Calculated properties

[DD-r²SCAN] alpha-Al₂O₃, C-O pair (C_Al–Oᵢ), in its lowest form at each charge (remark: not checked against measurements): P_min (q = -3, EF at VBM), lowest principal value of the elastic dipole tensor Pij (P > 0 for expansion) = 23.9 eV, intermediate principal component of the defect elastic dipole in charge state -3, Fermi energy at the valence-band maximum, positive for a defect that expands the host = 40.9 eV, largest elastic dipole eigenvalue at charge -3, Fermi energy at the valence-band maximum (positive if the lattice expands) = 52.6 eV
[HSE06 hybrid DFT] yttrium aluminum garnet (Y₃Al₅O₁₂), As substitutional on O (remark: the host's gap may be too narrow; not checked against measurements): (3+/+) level relative to the valence band maximum = 3.00 eV, (3+/+) level's depth below the conduction band minimum = 3.29 eV, (+/0) level relative to the valence band maximum = 3.65 eV, (+/0) level's depth below the conduction band minimum = 2.64 eV, (0/-) level relative to the valence band maximum = 3.94 eV, (0/-) level's depth below the conduction band minimum = 2.36 eV
[r²SCAN on r²SCAN+rVV10 geometries] hydrogenated amorphous silicon carbonitride (SiCN:H) with 39% H (modelled as Si36N22C28H54), reaction Si-N + HCl → Si-Cl + H-N of one molecule with one Si-N bond, at one 1.77 Å bond picked as typical, with the attacked Si bonded to 3 N and 1 C, and the leaving N to 3 Si at angles of 118° and 122° to the bond (remark: barely checked against measurements; the glass is a bond-switching model; probably about 0.2 eV too low, to judge by coupled cluster on molecules; the highest of 2 saddles): ETS (vs. free gas + empty glass) = 0.58 eV
[LAK + Boltzmann transport with a constant mean free path] SrNi₂Ge₂ in I4/mmm, r2SCAN structure (remark: the same calculation in r2SCAN missed its lab check): initial slope dρ_H/dB of the ordinary Hall resistivity for B ∥ a at 295 K (negative if electron-like) = 0.103 ×10⁻¹⁰ m³/C, normal Hall coefficient at 295 K in a weak magnetic field parallel to c (negative for n-type conduction) = 0.553 ×10⁻¹⁰ m³/C, direction-averaged ordinary low-field Hall coefficient RH at 295 K (negative for electrons) = 0.253 ×10⁻¹⁰ m³/C
[binary-encounter-Bethe (BEB) theory on Hartree-Fock orbitals with an ωB97M-V threshold] gaseous Ir(allyl)2, name: bis(allyl)iridium (remark: not checked against measurements; its ionization threshold is unsure; Hartree-Fock's electronic state may differ from DFT's): rate coefficient for ionization by electron impact (Maxwell–Boltzmann distribution, k_BT_e = 2 eV) = 9.1e-16 m³/s, rate coefficient for ionization by electron impact (Maxwell–Boltzmann distribution, k_BT_e = 3 eV) = 5.9e-15 m³/s, rate coefficient for ionization by electron impact (Maxwell–Boltzmann distribution, k_BT_e = 5 eV) = 3.3e-14 m³/s, rate coefficient for ionization by electron impact (Maxwell–Boltzmann distribution, k_BT_e = 10 eV) = 1.5e-13 m³/s
[binary-encounter-Bethe (BEB) theory on Hartree-Fock orbitals with an ωB97M-V threshold] gaseous VI4, name: vanadium tetraiodide (remark: not checked against measurements; its ionization threshold is unsure; Hartree-Fock's electronic state may differ from DFT's): σ_max (total electron-impact ionization) = 23.0 Å², incident electron energy at maximum ionization cross section = 56 eV
[DFT-LDA] noncentrosymmetric orthorhombic Pca2₁ polymorph of ZrO₂, (111) film at -2% biaxial strain, uniform polarization reversal with oxygen crossing the cation planes, through Pbcm (remark: not checked against measurements): ferroelectric switching barrier = 115.5 meV per formula unit, half of the polarisation reversal 2P_s along the c-axis = 64.1 μC cm⁻²
[TASK on r²SCAN+rVV10 geometries] short-circuited Ru(0001)/Pca2_1-Hf₀.₅Zr₀.₅O₂(111)/Ru(0001) heterostructure, 6 cation planes thick, ordered alloy, hcp Ru strained to fit the film, abrupt single-domain model, polarization counted from cubic fluorite, with 1/2 H added for each outermost cation at its top interface, polarized away from the top interface (remark: not checked against measurements): out-of-plane electric field in the film (negative when opposite to the polarization) = 0.7 MV/cm